amorphous InGaZnO_x (In/Ga/Zn molar ratio 1/2/1), O atom (bonded to 2 Ga and 1 Zn; to 3 Ga and 1 Zn without the defect; 1.68 Å from the defect) at an O vacancy holding two H (charge +2; as one H on metal and a hydroxyl; the missing O was bonded to 2 In, 1 Ga and 1 Zn; nearest metals Zn at 2.0 Å, Ga at 2.1 Å, In at 2.5 Å, In at 2.9 Å and Ga at 3.2 Å) | DFT (r2SCAN) (remark: not checked against measurements; a learned potential made the glass; without the cell's charged background, about 0.2 eV higher per unit of positive charge; with the core hole its sign may differ) | initial-state O 1s binding-energy shift (relative to its element's mean in the defect-free film): 0.43 eV | initial-state O 1s binding-energy shift (relative to the same atom without the defect): 0.40 eV
amorphous InGaZnO_x (In/Ga/Zn molar ratio 2/1/2), O atom (bonded to 2 In and 2 Zn; 3.35 Å from the defect) at interstitial H (charge +1; as a hydroxyl; nearest metals Ga at 2.3 Å, Zn at 2.4 Å, Ga at 2.5 Å, Ga at 2.9 Å and In at 3.3 Å) | DFT (r2SCAN) (remark: not checked against measurements; a learned potential made the glass; includes a lasting rearrangement of the glass; without the cell's charged background, about 0.2 eV higher per unit of positive charge; with the core hole its sign may differ) | initial-state O 1s binding-energy shift (relative to its element's mean in the defect-free film): -0.39 eV | initial-state O 1s binding-energy shift (relative to the same atom without the defect): 0.01 eV
amorphous InGaZnO_x (In/Ga/Zn molar ratio 2/2/1), O atom (bonded to 1 In, 1 Ga and 1 Zn; 2.87 Å from the defect) at interstitial H (charge -1; as H on metal; nearest metals In at 1.7 Å, Ga at 2.5 Å, Ga at 2.6 Å, Zn at 3.2 Å and Ga at 3.3 Å) | DFT (r2SCAN) (remark: not checked against measurements; a learned potential made the glass; usually not the lowest form at this charge; includes a lasting rearrangement of the glass; without the cell's charged background, about 0.2 eV higher per unit of positive charge; with the core hole its sign may differ) | initial-state O 1s binding-energy shift (relative to its element's mean in the defect-free film): -0.49 eV | initial-state O 1s binding-energy shift (relative to the same atom without the defect): -0.01 eV
amorphous InGaZnO_x (In/Ga/Zn molar ratio 2/1/1), O vacancy (charge +2) | DFT (r2SCAN) (remark: not checked against measurements; a learned potential made the glass; without the cell's charged background, about 0.2 eV higher per unit of positive charge; with the core hole its sign may differ; some sites aren't minima in HSE06; some sites include a lasting rearrangement of the glass) | initial-state O 1s binding-energy shift (averaged over the O within 4 Å of the defect, relative to the same atoms without it, mean over 26 sites): 0.17 eV | initial-state O 1s binding-energy shift (averaged over the O within 4 Å of the defect, relative to the same atoms without it, lowest of 26 sites): -0.26 eV | initial-state O 1s binding-energy shift (averaged over the O within 4 Å of the defect, relative to the same atoms without it, highest of 26 sites): 0.47 eV
glassy InGaZnO4, O atom (bonded to 1 Ga and 2 Zn; 2.83 Å from the defect) at an O vacancy holding one H (charge +1; as H on metal; the missing O was bonded to 2 In, 1 Ga and 1 Zn; nearest metals In at 2.0 Å, Zn at 2.1 Å, Ga at 2.2 Å, In at 2.8 Å and Zn at 3.2 Å) | DFT (r2SCAN) (remark: not checked against measurements; a learned potential made the glass; without the cell's charged background, about 0.2 eV higher per unit of positive charge; with the core hole its sign may differ) | initial-state O 1s binding-energy shift (relative to its element's mean in the defect-free film): -0.08 eV | initial-state O 1s binding-energy shift (relative to the same atom without the defect): 0.20 eV
indium zinc oxide (amorphous, 1 In per 3 Zn), O atom (bonded to 1 In and 3 Zn; 3.06 Å from the defect) at an O vacancy holding one H (charge -1; as H on metal; the missing O was bonded to 1 In and 3 Zn; nearest metals In at 1.4 Å, Zn at 1.8 Å, Zn at 2.1 Å, Zn at 2.7 Å and Zn at 3.3 Å) | DFT (r2SCAN) (remark: not checked against measurements; a learned potential made the glass; it may ionize in a larger cell; metals trap two of the electrons, and in HSE06 such forms are almost never as stable as charge +1; without the cell's charged background, about 0.2 eV higher per unit of positive charge; with the core hole its sign may differ) | initial-state O 1s binding-energy shift (relative to its element's mean in the defect-free film): 0.41 eV | initial-state O 1s binding-energy shift (relative to the same atom without the defect): -0.03 eV
amorphous In-Ga-Zn oxide (In:Ga:Zn = 5:1:6), O atom (bonded to 2 In and 1 Ga; 3.87 Å from the defect) at interstitial H (charge +1; as a hydroxyl; nearest metals Zn at 2.4 Å, Zn at 2.5 Å, In at 2.5 Å, Zn at 2.5 Å and Ga at 2.6 Å) | DFT (r2SCAN) (remark: not checked against measurements; a learned potential made the glass; without the cell's charged background, about 0.2 eV higher per unit of positive charge; with the core hole its sign may differ) | initial-state O 1s binding-energy shift (relative to its element's mean in the defect-free film): 0.11 eV | initial-state O 1s binding-energy shift (relative to the same atom without the defect): 0.07 eV
amorphous In-Ga-Zn oxide (In:Ga:Zn = 1:4:1), O atom (bonded to 1 In, 2 Ga and 1 Zn; 3.21 Å from the defect) at interstitial H (charge -1; as H on metal; nearest metals Zn at 1.6 Å, Ga at 1.8 Å, Ga at 2.7 Å, Ga at 3.4 Å and Ga at 3.4 Å) | DFT (r2SCAN) (remark: not checked against measurements; a learned potential made the glass; usually not the lowest form at this charge; without the cell's charged background, about 0.2 eV higher per unit of positive charge; with the core hole its sign may differ) | initial-state O 1s binding-energy shift (relative to its element's mean in the defect-free film): -0.21 eV | initial-state O 1s binding-energy shift (relative to the same atom without the defect): -0.14 eV
gallium zinc oxide (amorphous, 2 Ga per 1 Zn), O atom (bonded to 3 Ga; 3.01 Å from the defect) at interstitial H (charge +1; as a hydroxyl; nearest metals Zn at 2.3 Å, Ga at 2.4 Å, Zn at 2.6 Å, Zn at 2.8 Å and Ga at 3.1 Å) | DFT (r2SCAN) (remark: not checked against measurements; a learned potential made the glass; without the cell's charged background, about 0.2 eV higher per unit of positive charge; with the core hole its sign may differ) | initial-state O 1s binding-energy shift (relative to its element's mean in the defect-free film): 0.39 eV | initial-state O 1s binding-energy shift (relative to the same atom without the defect): 0.08 eV
indium gallium oxide (amorphous, 3 In per 1 Ga), O atom (bonded to 2 In and 1 Ga; 2.99 Å from the defect) at interstitial H (charge -1; as H on metal; nearest metals In at 1.9 Å, In at 2.0 Å, Ga at 2.8 Å, Ga at 3.2 Å and In at 3.4 Å) | DFT (r2SCAN) (remark: not checked against measurements; a learned potential made the glass; usually not the lowest form at this charge; without the cell's charged background, about 0.2 eV higher per unit of positive charge; with the core hole its sign may differ) | initial-state O 1s binding-energy shift (relative to its element's mean in the defect-free film): -0.45 eV | initial-state O 1s binding-energy shift (relative to the same atom without the defect): -0.17 eV
amorphous InGaZnO_x (In/Ga/Zn molar ratio 1/1/2), O atom (neighbours Zn at 1.88 Å (which has 4 O), In at 2.13 Å (5 O), In at 2.26 Å (6 O), In at 2.48 Å (6 O)), defect-free, melt-quenched sample 2 | DFT (r2SCAN) (remark: not checked against measurements; a learned potential made the glass) | initial-state O 1s binding-energy shift (relative to its element's mean in the defect-free film): -0.21 eV
amorphous In-Ga-Zn oxide (In:Ga:Zn = 1:3:2), O atom (bonded to 1 Ga and 2 Zn; to 1 In, 1 Ga and 2 Zn without the defect; 1.90 Å from the defect) at an O vacancy holding one H (charge -1; as H on metal; the missing O was bonded to 2 Ga and 1 Zn; nearest metals Zn at 1.2 Å, Ga at 1.8 Å, Ga at 2.2 Å, Zn at 3.1 Å and Zn at 3.6 Å) | DFT (r2SCAN) (remark: not checked against measurements; a learned potential made the glass; metals trap two of the electrons, and in HSE06 such forms are almost never as stable as charge +1; includes a lasting rearrangement of the glass; without the cell's charged background, about 0.2 eV higher per unit of positive charge; with the core hole its sign may differ) | initial-state O 1s binding-energy shift (relative to its element's mean in the defect-free film): -0.23 eV | initial-state O 1s binding-energy shift (relative to the same atom without the defect): 0.01 eV
amorphous In-Ga-Zn oxide (In:Ga:Zn = 5:1:3), O atom (bonded to 1 Ga and 2 Zn; 2.67 Å from the defect) at an O vacancy holding two H (charge 0; as two H on metals; the missing O was bonded to 2 In and 1 Zn; nearest metals In at 2.1 Å, In at 2.1 Å, Zn at 2.2 Å, In at 3.2 Å and Zn at 3.2 Å) | DFT (r2SCAN) (remark: not checked against measurements; a learned potential made the glass; with the core hole its sign may differ) | initial-state O 1s binding-energy shift (relative to its element's mean in the defect-free film): 0.39 eV | initial-state O 1s binding-energy shift (relative to the same atom without the defect): -0.29 eV
gallium zinc oxide (amorphous, 5 Ga per 1 Zn), O atom (bonded to 4 Ga; 3.31 Å from the defect) at interstitial H (charge -1; as a hydroxyl; nearest metals Ga at 2.3 Å, Ga at 2.4 Å, Ga at 2.4 Å, Ga at 2.9 Å and Ga at 3.0 Å) | DFT (r2SCAN) (remark: not checked against measurements; a learned potential made the glass; metals trap two of the electrons, and in HSE06 such forms are almost never as stable as charge +1; without the cell's charged background, about 0.2 eV higher per unit of positive charge; with the core hole its sign may differ) | initial-state O 1s binding-energy shift (relative to its element's mean in the defect-free film): -0.49 eV | initial-state O 1s binding-energy shift (relative to the same atom without the defect): -0.38 eV
gallium zinc oxide (amorphous, 1 Ga per 1 Zn), O atom (bonded to 1 Ga and 3 Zn; 3.87 Å from the defect) at interstitial H (charge -1; as H on metal; nearest metals Zn at 1.7 Å, Zn at 1.8 Å, Ga at 2.5 Å, Zn at 3.1 Å and Ga at 3.3 Å) | DFT (r2SCAN) (remark: not checked against measurements; a learned potential made the glass; usually not the lowest form at this charge; without the cell's charged background, about 0.2 eV higher per unit of positive charge; with the core hole its sign may differ) | initial-state O 1s binding-energy shift (relative to its element's mean in the defect-free film): -0.04 eV | initial-state O 1s binding-energy shift (relative to the same atom without the defect): -0.18 eV
amorphous InGaZnO_x (In/Ga/Zn molar ratio 4/2/3), O atom (bonded to 1 In, 1 Ga and 2 Zn; 3.92 Å from the defect) at an O vacancy (charge +2; the missing O was bonded to 1 Ga and 2 Zn; nearest metals Zn at 2.0 Å, Ga at 2.1 Å, Zn at 2.3 Å, In at 3.5 Å and Ga at 3.6 Å) | DFT (r2SCAN) (remark: not checked against measurements; a learned potential made the glass; without the cell's charged background, about 0.2 eV higher per unit of positive charge; with the core hole its sign may differ) | initial-state O 1s binding-energy shift (relative to its element's mean in the defect-free film): 0.22 eV | initial-state O 1s binding-energy shift (relative to the same atom without the defect): 0.12 eV